formula & case & functional & remark & result \\
\hline
(101) surface of α-cristobalite SiO$_2$ with 4.9 Q³ silanols per nm² & reaction O-H* + La(iPrCp)3 → O-La(iPrCp)2* + iPrCpH (first ligand exchange), 1.63 nm² cell & HSE06-D3(BJ)//r2SCAN+rVV10 & - & calculated gap of the thin slab with its surface states (before the step) 7.75 eV; highest occupied level of the slab (before the step, relative to vacuum) -9.20 eV; lowest unoccupied level of the slab (before the step, relative to vacuum) -1.44 eV; calculated gap of the thin slab with its surface states (after the step, with any gaseous product gone) 4.22 eV; highest occupied level of the slab (after the step, with any gaseous product gone, relative to vacuum) -5.81 eV; lowest unoccupied level of the slab (after the step, with any gaseous product gone, relative to vacuum) -1.59 eV \\
the reaction RhCl(PF3)2* + B* → Rh(PF3)2* + BCl* on Rh(111) precovered with 23.5 B per nm² & 1.57 nm² cell & optB88-vdW//rev-vdW-DF2 & the same calculation in rev-vdW-DF2 missed its lab check on clean surfaces' barriers; the surface itself rearranges; a bond is so stretched that an adsorbate may be little more than its pieces; the layer rearranges into a higher form than its reference, and a lower one may exist; it may split as it lands; the layer has a lower arrangement that the search missed; the barrier may be far too high, as the path may not begin at the reactant's lowest pose; the search may have missed a lower arrangement of the layer & activation barrier from the separately adsorbed reactants 1.44 eV \\